Calculated properties

crystal; space group; functional; result
tetragonal Hf4Ir3V; I4/mmm, no. 139; r2SCAN; E_form -0.80 eV/atom
tetragonal Al2Cu2FeHf2Pd; P-4m2, no. 115; r2SCAN; "copper 3d occupation number per atom 9.7; occupied Cu 3d band center relative to the Fermi level -3.63 eV; aluminum 3p occupation number per atom 2.6; occupied Al 3p band center relative to the Fermi level -3.18 eV"